DFT results

At the r²SCAN+rVV10 level, a-Nb2O5-Ta2O5 (molar ratio 63:37) (remark: a learned potential made the glass) shows an average coordination number of the cations of 5.488, an average distance between bonded atoms of 1.954 Å and a formation energy per atom of -2.899 eV atom⁻¹.